Calculated properties

At the HSE06 (relaxed in HSE06) level, interstitial H in amorphous InGaZnO4 (cooled at 270 K/ps) (168-atom sample no. 3, Fermi level at the conduction band minimum, against ½H2) (remark: a learned potential made the glass; the activation energy is too high, to judge by measurements) shows a lowest formation energy plus long-range migration barrier (charge +1) of 0.20 eV.
At the HISS level, interstitial H in amorphous In-Ga-Zn oxide (In:Ga:Zn = 10:1:1) (mean over samples, Fermi level at the conduction band minimum, against ½H2) (remark: a learned potential made the glass; the activation energy is too high, to judge by measurements) shows a lowest formation energy plus long-range migration barrier (charge +1) of 0.22 eV.
At the HSE06 level, H at an interstitial site in amorphous In-Ga-Zn oxide (In:Ga:Zn = 5:1:3 at. ratio) (168-atom sample no. 6, Fermi level at the conduction band minimum, against ½H2) (remark: a learned potential made the glass; the activation energy is too high, to judge by measurements) shows a lowest formation energy plus long-range migration barrier (charge +1) of 0.01 eV.
At the r2SCAN level, V_O in a-In-Ga-Zn-O (In:Ga:Zn = 1:4:1) (174-atom sample no. 7, Fermi level at the conduction band minimum, against ½O2) (remark: a learned potential made the glass; not checked against measurements) shows a lowest formation energy plus long-range migration barrier (charge +2) of 4.31 eV.
According to HSE06, H at an interstitial site in amorphous In-Ga-Zn oxide (In:Ga:Zn = 4:1:1 at. ratio) (174-atom sample no. 4, Fermi level at the conduction band minimum, against ½H2) (remark: a learned potential made the glass; the activation energy is too high, to judge by measurements) has a lowest formation energy plus long-range migration barrier (charge +1) of -0.10 eV.
According to HISS, interstitial H in amorphous In-Ga-Zn oxide (In:Ga:Zn = 2:3:1) (174-atom sample no. 2, Fermi level at the conduction band minimum, against ½H2) (remark: a learned potential made the glass; the activation energy is too high, to judge by measurements) has a lowest formation energy plus long-range migration barrier (charge +1) of 0.46 eV.
At the HSE06 (relaxed in HSE06) level, hydrogen interstitial (H_i) in amorphous Ga-Zn oxide with Ga:Zn = 2:1 (168-atom sample no. 3, Fermi level at the conduction band minimum, against ½H2) (remark: a learned potential made the glass; the activation energy is too high, to judge by measurements) shows a lowest formation energy plus long-range migration barrier (charge +1) of 0.95 eV.
At the DD-PBE0 level, H at an interstitial site in amorphous In-Ga-Zn oxide (In:Ga:Zn = 1:2:1 at. ratio) (mean over samples, Fermi level at the conduction band minimum, against ½H2) (remark: a learned potential made the glass; the activation energy is too high, to judge by measurements) shows a lowest formation energy plus long-range migration barrier (charge +1) of 0.95 eV.
According to DD-PBE0, interstitial H in amorphous In-Ga-Zn oxide (In:Ga:Zn = 5:1:6) (162-atom sample no. 5, Fermi level at the conduction band minimum, against ½H2) (remark: a learned potential made the glass; the activation energy is too high, to judge by measurements) has a lowest formation energy plus long-range migration barrier (charge +1) of 0.30 eV.
At the HISS level, H at an interstitial site in amorphous In-Sn-Zn oxide (In:Sn:Zn = 3:1:2 at. ratio) (145-atom sample no. 1, Fermi level at the conduction band minimum, against ½H2) (remark: a learned potential made the glass; the activation energy is too high, to judge by measurements) shows a lowest formation energy plus long-range migration barrier (charge +1) of 0.30 eV.
At the r2SCAN level, interstitial H in amorphous Ga-Zn oxide (Ga:Zn = 5:1) (174-atom sample no. 8, Fermi level at the conduction band minimum, against ½H2) (remark: a learned potential made the glass; the activation energy is too high, to judge by measurements) shows a lowest formation energy plus long-range migration barrier (charge +1) of 0.93 eV.
According to HISS, O-site vacancy in 1:2 In:Zn amorphous oxide (cation atomic ratio) (156-atom sample no. 6, Fermi level at the conduction band minimum, against ½O2) (remark: a learned potential made the glass; not checked against measurements; the highest saddle's energy is only estimated) has a lowest formation energy plus long-range migration barrier (charge +2) of 4.55 eV.
At the r2SCAN level, H at an interstitial site in amorphous In-Ga-Zn oxide (In:Ga:Zn = 2:1:3 at. ratio) (162-atom sample no. 5, Fermi level at the conduction band minimum, against ½H2) (remark: a learned potential made the glass; the activation energy is too high, to judge by measurements) shows a lowest formation energy plus long-range migration barrier (charge +1) of -0.04 eV.
According to HISS, O-site vacancy in 1:5 Ga:Zn amorphous oxide (cation atomic ratio) (150-atom sample no. 4, Fermi level at the conduction band minimum, against ½O2) (remark: a learned potential made the glass; not checked against measurements; the highest saddle's energy is only estimated) has a lowest formation energy plus long-range migration barrier (charge +2) of 5.74 eV.
According to HSE06, H at an interstitial site in amorphous In-Ga-Zn oxide (In:Ga:Zn = 1:3:6 at. ratio) (154-atom sample no. 7, Fermi level at the conduction band minimum, against ½H2) (remark: a learned potential made the glass; the activation energy is too high, to judge by measurements) has a lowest formation energy plus long-range migration barrier (charge +1) of 0.63 eV.
According to HSE06, O-site vacancy in 2:1 In:Ga amorphous oxide (cation atomic ratio) (180-atom sample no. 2, Fermi level at the conduction band minimum, against ½O2) (remark: a learned potential made the glass; not checked against measurements; the highest saddle's energy is only estimated) has a lowest formation energy plus long-range migration barrier (charge +2) of 2.93 eV.
At the HISS level, O-site vacancy in 1:3 In:Zn amorphous oxide (cation atomic ratio) (153-atom sample no. 6, Fermi level at the conduction band minimum, against ½O2) (remark: a learned potential made the glass; not checked against measurements; corrected for the glass's own relaxation) shows a lowest formation energy plus long-range migration barrier (charge +2) of 4.20 eV.
At the HSE06 level, H at an interstitial site in amorphous In-Ga-Zn oxide (In:Ga:Zn = 3:2:1 at. ratio) (174-atom sample no. 1, Fermi level at the conduction band minimum, against ½H2) (remark: a learned potential made the glass; the activation energy is too high, to judge by measurements) shows a lowest formation energy plus long-range migration barrier (charge +1) of 0.13 eV.
At the HISS level, hydrogen interstitial (H_i) in amorphous Ga-Zn oxide with Ga:Zn = 1:1 (162-atom sample no. 3, Fermi level at the conduction band minimum, against ½H2) (remark: a learned potential made the glass; the activation energy is too high, to judge by measurements) shows a lowest formation energy plus long-range migration barrier (charge +1) of 1.29 eV.
At the DD-PBE0 level, hydrogen interstitial (H_i) in amorphous In-Ga oxide with In:Ga = 3:1 (180-atom sample no. 8, Fermi level at the conduction band minimum, against ½H2) (remark: a learned potential made the glass; the activation energy is too high, to judge by measurements) shows a lowest formation energy plus long-range migration barrier (charge +1) of 0.22 eV.
According to r2SCAN, interstitial H in amorphous In-Ga-Zn oxide (In:Ga:Zn = 2:1:2) (mean over samples, Fermi level at the conduction band minimum, against ½H2) (remark: a learned potential made the glass; the activation energy is too high, to judge by measurements) has a lowest formation energy plus long-range migration barrier (charge +1) of -0.14 eV.
At the HSE06 (relaxed in HSE06) level, H at an interstitial site in amorphous In-Ga-Zn oxide (In:Ga:Zn = 4:2:3 at. ratio) (168-atom sample no. 6, Fermi level at the conduction band minimum, against ½H2) (remark: a learned potential made the glass; the activation energy is too high, to judge by measurements) shows a lowest formation energy plus long-range migration barrier (charge +1) of 0.13 eV.
At the HSE06 level, O-site vacancy in 1:5 In:Zn amorphous oxide (cation atomic ratio) (150-atom sample no. 5, Fermi level at the conduction band minimum, against ½O2) (remark: a learned potential made the glass; not checked against measurements; the highest saddle's energy is only estimated) shows a lowest formation energy plus long-range migration barrier (charge +2) of 3.57 eV.
At the HISS level, H at an interstitial site in amorphous In-Ga-Zn oxide (In:Ga:Zn = 1:3:2 at. ratio) (168-atom sample no. 6, Fermi level at the conduction band minimum, against ½H2) (remark: a learned potential made the glass; the activation energy is too high, to judge by measurements) shows a lowest formation energy plus long-range migration barrier (charge +1) of 1.09 eV.
According to DD-PBE0, interstitial H in amorphous In-Zn oxide (In:Zn = 2:1) (168-atom sample no. 8, Fermi level at the conduction band minimum, against ½H2) (remark: a learned potential made the glass; the activation energy is too high, to judge by measurements; corrected for the glass's own relaxation) has a lowest formation energy plus long-range migration barrier (charge +1) of 0.05 eV.
According to HSE06 (relaxed in HSE06), interstitial H in amorphous In-Ga-Zn oxide (In:Ga:Zn = 3:1:2) (168-atom sample no. 5, Fermi level at the conduction band minimum, against ½H2) (remark: a learned potential made the glass; the activation energy is too high, to judge by measurements; the highest saddle's energy is only estimated) has a lowest formation energy plus long-range migration barrier (charge +1) of 0.13 eV.
At the HSE06 (relaxed in HSE06) level, hydrogen interstitial (H_i) in amorphous In-Ga oxide with In:Ga = 1:1 (180-atom sample no. 5, Fermi level at the conduction band minimum, against ½H2) (remark: a learned potential made the glass; the activation energy is too high, to judge by measurements) shows a lowest formation energy plus long-range migration barrier (charge +1) of 0.37 eV.
At the r2SCAN level, O-site vacancy in 1:5 In:Ga amorphous oxide (cation atomic ratio) (180-atom sample no. 5, Fermi level at the conduction band minimum, against ½O2) (remark: a learned potential made the glass; not checked against measurements) shows a lowest formation energy plus long-range migration barrier (charge +2) of 4.20 eV.
According to HSE06 (relaxed in HSE06), interstitial H in amorphous Ga2O3 (180-atom sample no. 5, Fermi level at the conduction band minimum, against ½H2) (remark: a learned potential made the glass; the activation energy is too high, to judge by measurements) has a lowest formation energy plus long-range migration barrier (charge +1) of 1.24 eV.
According to HSE06 (relaxed in HSE06), O-site vacancy in 1:2 In:Ga amorphous oxide (cation atomic ratio) (180-atom sample no. 3, Fermi level at the conduction band minimum, against ½O2) (remark: a learned potential made the glass; not checked against measurements) has a lowest formation energy plus long-range migration barrier (charge +2) of 3.72 eV.
At the HISS level, O-site vacancy in 1:2 Ga:Zn amorphous oxide (cation atomic ratio) (156-atom sample no. 2, Fermi level at the conduction band minimum, against ½O2) (remark: a learned potential made the glass; not checked against measurements; corrected for the glass's own relaxation) shows a lowest formation energy plus long-range migration barrier (charge +2) of 5.46 eV.